Computed values

Y8Ge3TeSe4 in R-3m, neutral B in an interstitial position (B_i), 32-site supercell, all Δμ = 0 relative to the elemental phases by DFT-PBEsol -> defect formation energy 2.09 eV
HfNi2Si2 in I4/mmm by DFT-PBEsol -> density of electronic states g(E) within roughly 0.4 eV on either side of the Fermi level 0.538 states/eV per atom
niobium ditelluride (NbTe2) in P-6m2, atomically thin sheet, 1-layer-thick film by DFT-r2SCAN -> density of electronic states g(E) within roughly 0.2 eV on either side of the Fermi level 0.976 states/eV per atom
MgRh2 in Fd-3m by TPSS -> density of electronic states g(E) within roughly 0.4 eV on either side of the Fermi level 1.042 states/eV per atom
(010) Zn2SnAs3 surface in Cc, 18.3 Å thick film by DFT (LDA) (remark: doubtful: it includes the strain energy of another functional's geometry) -> surface formation energy 0.80 J m-2
(100) Cu2NiO3 surface in Pmmn, 5.9 Å thick film by DFT-HSE06 (remark: not the ground state; doubtful) -> calculated band-gap energy 0.59 eV
ScSbSe, (110) thin film, thickness: approx. 11 Å, indexing: ordered cell, substitution: Y for outermost Sc by DFT-HSE06 -> density of electronic states g(E) within roughly 0.2 eV on either side of the Fermi level 0.284 states/eV per atom
In2AlGaSe4 in P1 by WC -> hole effective mass mh* harmonically averaged over directions 0.307 m_e
(100) ordered Cd0.4Zn0.6S surface in C2, 8.8 Å thick film by DFT-HSE06 -> ionization potential (IP) 6.24 eV
(001) LaRhAl2 surface in Cmcm, 10.9 Å thick film by DFT-r2SCAN -> density of electronic states g(E) within roughly 0.2 eV on either side of the Fermi level 0.612 states/eV per atom
La2Pt3Sn in P6_3/mmc, Sb on the Sn site (SbSn), 1 out of 6 by DFT-r2SCAN -> cell parameter a 4.540 angstrom, c-axis lattice parameter 16.32 angstrom, average distance from the dopant site to its 3 nearest neighbors 2.630 angstrom, relative change in mean atomic volume -0.057 %
(010) CuIn3 surface in P2_1/m, 7.9 Å thick film by HSEsol (remark: doubtful) -> density of electronic states g(E) within roughly 0.2 eV on either side of the Fermi level 0.390 states/eV per atom
Ag2Ga3Al6 in R-3m, Cd substituting for Ga (site 1 of 2), 1 in 12 by DFT-PBEsol -> ΔE_sub 0.35 eV
Mg3RhAg in Cmcm, neutral C in an interstitial position (C_i), 30-atom supercell by SCAN -> density of electronic states g(E) within roughly 0.4 eV on either side of the Fermi level 0.377 states/eV per atom
VNICl3 in P-1, atomically thin sheet, 2 layers thick by DFT (LDA) -> ionization potential (IP) 6.69 eV
TlCoB2O6 in R-3, Rh on the Co site (RhCo), 1 out of 4 by DFT-HSE06 -> calculated largest energy gap near the Fermi level 3.025 eV, calculated ε(lowest unoccupied) − ε(highest occupied) 3.025 eV